Simulation summary

Calculations on the gas-phase reaction MgCl(OiPr) → MgCl + OiPr with a collision-limit estimate on PBE0-D3(BJ) (remark: not checked against measurements) yield a maximum possible log10 k∞ at 200 °C, k∞ in s⁻¹ of -22.9, a maximum possible log10 k∞ at 300 °C, k∞ in s⁻¹ of -15.7 and a maximum possible log10 k∞ at 400 °C, k∞ in s⁻¹ of -10.7.

With a collision-limit estimate on CCSD(T)//PBE0-D3(BJ), we obtain for the gas-phase reaction [InCl2(SMe)]2 → 2 InCl2(SMe) (remark: not checked against measurements) a maximum possible log10 k∞ at 200 °C, k∞ in s⁻¹ of 1.0, a maximum possible log10 k∞ at 300 °C, k∞ in s⁻¹ of 4.3 and a maximum possible log10 k∞ at 400 °C, k∞ in s⁻¹ of 6.7.

Calculations on the gas-phase reaction ZnEt2(NMe3) → ZnEt2 + NMe3 with a collision-limit estimate on CCSD(T)//PBE0-D3(BJ) (remark: not checked against measurements) yield a maximum possible log10 k∞ at 200 °C, k∞ in s⁻¹ of 12.8.

With a collision-limit estimate on ωB97M-V//PBE0-D3(BJ), we obtain for the gas-phase reaction GaEt3(PH3) → GaEt3 + PH3 (remark: not checked against measurements; at the collision or kT/h limit) a maximum possible log10 k∞ at 200 °C, k∞ in s⁻¹ of 13.0.

With a collision-limit estimate on r2SCAN-D4//PBE0-D3(BJ), we obtain for the gas-phase reaction [AlMe2(OH)]2 → 2 AlMe2(OH) (remark: not checked against measurements) a maximum possible log10 k∞ at 200 °C, k∞ in s⁻¹ of -5.3, a maximum possible log10 k∞ at 300 °C, k∞ in s⁻¹ of -0.9 and a maximum possible log10 k∞ at 400 °C, k∞ in s⁻¹ of 2.2.

With a collision-limit estimate on PBE0-D3(BJ), we obtain for the gas-phase reaction GeCpCl3 → GeCl3 + Cp (remark: not checked against measurements) a maximum possible log10 k∞ at 200 °C, k∞ in s⁻¹ of -6.9, a maximum possible log10 k∞ at 300 °C, k∞ in s⁻¹ of -2.2 and a maximum possible log10 k∞ at 400 °C, k∞ in s⁻¹ of 1.0.

With a collision-limit estimate on ωB97M-V//PBE0-D3(BJ), we obtain for the gas-phase reaction GaMe2(vinyl) → GaMe2 + vinyl (remark: not checked against measurements) a maximum possible log10 k∞ at 200 °C, k∞ in s⁻¹ of -20.3, a maximum possible log10 k∞ at 300 °C, k∞ in s⁻¹ of -13.5 and a maximum possible log10 k∞ at 400 °C, k∞ in s⁻¹ of -8.7.

With a collision-limit estimate on CCSD(T)//PBE0-D3(BJ), we obtain for the gas-phase reaction [BH2(vinyl)]2 → 2 BH2(vinyl) (remark: not checked against measurements) a maximum possible log10 k∞ at 200 °C, k∞ in s⁻¹ of 6.4, a maximum possible log10 k∞ at 300 °C, k∞ in s⁻¹ of 8.6 and a maximum possible log10 k∞ at 400 °C, k∞ in s⁻¹ of 10.3.

With a collision-limit estimate on CCSD(T)//PBE0-D3(BJ), we obtain for the gas-phase reaction SnMe2(NH2)2 → SnMe2(NH2) + NH2 (remark: not checked against measurements) a maximum possible log10 k∞ at 200 °C, k∞ in s⁻¹ of -16.7, a maximum possible log10 k∞ at 300 °C, k∞ in s⁻¹ of -10.6 and a maximum possible log10 k∞ at 400 °C, k∞ in s⁻¹ of -6.3.

With a collision-limit estimate on PBE0-D3(BJ), we obtain for the gas-phase reaction CoCl2(SMe2) → CoCl2 + Me2S (remark: not checked against measurements) a maximum possible log10 k∞ at 200 °C, k∞ in s⁻¹ of 5.8, a maximum possible log10 k∞ at 300 °C, k∞ in s⁻¹ of 7.7 and a maximum possible log10 k∞ at 400 °C, k∞ in s⁻¹ of 9.0.

Calculations on the gas-phase reaction SiH3 → SiH2 + H with a collision-limit estimate on ωB97M-V//PBE0-D3(BJ) (remark: not checked against measurements) yield a maximum possible log10 k∞ at 200 °C, k∞ in s⁻¹ of -14.8, a maximum possible log10 k∞ at 300 °C, k∞ in s⁻¹ of -9.4 and a maximum possible log10 k∞ at 400 °C, k∞ in s⁻¹ of -5.6.

With a collision-limit estimate on ωB97M(2)//PBE0-D3(BJ), we obtain for the gas-phase reaction InMe2Br → InMe2 + Br (remark: not checked against measurements) a maximum possible log10 k∞ at 200 °C, k∞ in s⁻¹ of -24.3, a maximum possible log10 k∞ at 300 °C, k∞ in s⁻¹ of -17.1 and a maximum possible log10 k∞ at 400 °C, k∞ in s⁻¹ of -12.0.

With a collision-limit estimate on CCSD(T)//PBE0-D3(BJ), we obtain for the gas-phase reaction Pd(CO)3 → Pd(CO)2 + CO (remark: not checked against measurements) a maximum possible log10 k∞ at 200 °C, k∞ in s⁻¹ of 10.3, a maximum possible log10 k∞ at 300 °C, k∞ in s⁻¹ of 11.6 and a maximum possible log10 k∞ at 400 °C, k∞ in s⁻¹ of 12.4.

Calculations on the gas-phase reaction CoCp(CO)(N2) → CoCp(N2) + CO with a collision-limit estimate on PBE0-D3(BJ) (remark: not checked against measurements; a ground state's spin is unsure) yield a maximum possible log10 k∞ at 200 °C, k∞ in s⁻¹ of 5.9, a maximum possible log10 k∞ at 300 °C, k∞ in s⁻¹ of 8.1 and a maximum possible log10 k∞ at 400 °C, k∞ in s⁻¹ of 9.7.

Calculations on the gas-phase reaction HfH(NMe2)3 → Hf(NMe2)3 + H with a collision-limit estimate on ωB97M(2)//PBE0-D3(BJ) (remark: not checked against measurements) yield a maximum possible log10 k∞ at 200 °C, k∞ in s⁻¹ of -21.8, a maximum possible log10 k∞ at 300 °C, k∞ in s⁻¹ of -15.1 and a maximum possible log10 k∞ at 400 °C, k∞ in s⁻¹ of -10.4.

Calculations on the gas-phase reaction SnMe3(iBu) → SnMe3 + iBu with a collision-limit estimate on PBE0-D3(BJ) (remark: not checked against measurements) yield a maximum possible log10 k∞ at 200 °C, k∞ in s⁻¹ of -10.0, a maximum possible log10 k∞ at 300 °C, k∞ in s⁻¹ of -4.7 and a maximum possible log10 k∞ at 400 °C, k∞ in s⁻¹ of -1.1.

Calculations on the gas-phase reaction BF2(OH) → BF2 + OH with a collision-limit estimate on r2SCAN-D4//PBE0-D3(BJ) (remark: not checked against measurements) yield a maximum possible log10 k∞ at 200 °C, k∞ in s⁻¹ of -48.5, a maximum possible log10 k∞ at 300 °C, k∞ in s⁻¹ of -36.8 and a maximum possible log10 k∞ at 400 °C, k∞ in s⁻¹ of -28.7.

Calculations on the gas-phase reaction SnMe3(dmae) → SnMe3 + dmae (dmae: 2-dimethylaminoethoxo) with a collision-limit estimate on ωB97M-V//PBE0-D3(BJ) (remark: not checked against measurements) yield a maximum possible log10 k∞ at 200 °C, k∞ in s⁻¹ of -18.7, a maximum possible log10 k∞ at 300 °C, k∞ in s⁻¹ of -11.9 and a maximum possible log10 k∞ at 400 °C, k∞ in s⁻¹ of -7.2.

Calculations on the gas-phase reaction TiMe2 → TiMe + Me with a collision-limit estimate on ωB97M-V//PBE0-D3(BJ) (remark: not checked against measurements) yield a maximum possible log10 k∞ at 200 °C, k∞ in s⁻¹ of -12.4, a maximum possible log10 k∞ at 300 °C, k∞ in s⁻¹ of -7.3 and a maximum possible log10 k∞ at 400 °C, k∞ in s⁻¹ of -3.8.

Calculations on the gas-phase reaction ZnMe(CF3) → ZnMe + CF3 with a collision-limit estimate on CCSD(T)//PBE0-D3(BJ) (remark: not checked against measurements) yield a maximum possible log10 k∞ at 200 °C, k∞ in s⁻¹ of -17.5, a maximum possible log10 k∞ at 300 °C, k∞ in s⁻¹ of -11.3 and a maximum possible log10 k∞ at 400 °C, k∞ in s⁻¹ of -6.9.

Calculations on the gas-phase reaction Rh(allyl)(C2H4)2 → Rh(C2H4)2 + allyl with a collision-limit estimate on PBE0-D3(BJ) (remark: not checked against measurements) yield a maximum possible log10 k∞ at 200 °C, k∞ in s⁻¹ of -7.8, a maximum possible log10 k∞ at 300 °C, k∞ in s⁻¹ of -3.0 and a maximum possible log10 k∞ at 400 °C, k∞ in s⁻¹ of 0.3.

Calculations on the gas-phase reaction Hf(OtBu)4 → Hf(OtBu)3 + OtBu with a collision-limit estimate on ωB97M-V//PBE0-D3(BJ) (remark: not checked against measurements) yield a maximum possible log10 k∞ at 200 °C, k∞ in s⁻¹ of -35.8, a maximum possible log10 k∞ at 300 °C, k∞ in s⁻¹ of -26.1 and a maximum possible log10 k∞ at 400 °C, k∞ in s⁻¹ of -19.2.

With a collision-limit estimate on CCSD(T)//PBE0-D3(BJ), we obtain for the gas-phase reaction SiCl3(Me-amd) → SiCl2(Me-amd) + Cl (Me-amd: N,N'-dimethylacetamidinato) (remark: not checked against measurements) a maximum possible log10 k∞ at 200 °C, k∞ in s⁻¹ of -31.5, a maximum possible log10 k∞ at 300 °C, k∞ in s⁻¹ of -23.0 and a maximum possible log10 k∞ at 400 °C, k∞ in s⁻¹ of -16.9.

Calculations on the gas-phase reaction [W(OEt)5]2 → 2 W(OEt)5 with a collision-limit estimate on ωB97M(2)//PBE0-D3(BJ) (remark: not checked against measurements; a ground state's spin is unsure) yield a maximum possible log10 k∞ at 200 °C, k∞ in s⁻¹ of 3.3, a maximum possible log10 k∞ at 300 °C, k∞ in s⁻¹ of 6.5 and a maximum possible log10 k∞ at 400 °C, k∞ in s⁻¹ of 8.7.